DFT results

Silver in an interstitial position in α-alumina (ground-state configuration in each charge state) was studied in DD-r2SCAN (remark: the same atoms are lower as another defect; not checked against measurements), where its lowest eigenvalue of the elastic dipole tensor in charge state +1, with the Fermi level at the VBM (positive for lattice expansion) equals 24.7 eV, its middle of the three eigenvalues of the elastic dipole P, charge state q = +1, Fermi level pinned at the VBM, P > 0 for expansion equals 24.7 eV and its largest principal elastic dipole component, q = +1, Fermi level referenced to and set at the VBM (positive sign for lattice dilation) equals 42.9 eV.

Within DD-r2SCAN, a pair made of an oxygen vacancy and a scandium dopant on a zirconium site in m-zirconia (ground-state configuration in each charge state) (remark: not checked against measurements) is found to have a lowest eigenvalue of the elastic dipole tensor in charge state -1, with the Fermi level at the VBM (positive for lattice expansion) of -4.1 eV, a middle of the three eigenvalues of the elastic dipole P, charge state q = -1, Fermi level pinned at the VBM, P > 0 for expansion of -1.8 eV and a largest principal elastic dipole component, q = -1, Fermi level referenced to and set at the VBM (positive sign for lattice dilation) of 3.0 eV.